r2SCAN+rVV10 predicts that a surface Ti atom (bonded to 8 Si, and to N of the adsorbate; 0.2 Å above the adsorbate-free surface's top heavy atom; one of 2 alike) beside intact adsorbed SiH2(NEt2)2 on TiSi2(001) (Strukturbericht C54, clean surface) (adsorbed at a surface density of 0.64 × 10¹⁴ per cm²) (remark: the thin slab distorts; the surface is metastable, as it has a lower form; partly dissociated, with a bond stretched by over 18%) has a shortest Ti-Si bond distance of 2.63 Å, a longest Ti-Si bond distance of 2.87 Å and a r(Ti_surf–N_ads) of 2.20 Å.